MnO8Sb2V in Cmmm by r2SCAN+U → Mn spin moment magnitude (with SOC) 3.39 μB, V spin moment magnitude (with SOC) 1.52 μB